PBE+D3(BJ) gives BiSb3SeTe5 (R3m) ((0001) plane strained biaxially by +1%) a lattice strain perpendicular to the (0001) planes of -1.049 %.